Simulation summary

| Crystal | Symmetry | Functional | Volume [Å³ per atom] |
|---|---|---|---|
| tetragonal Fr2K2OBr2 | I4/mmm | hybrid DFT (HSE06) | 37.9 |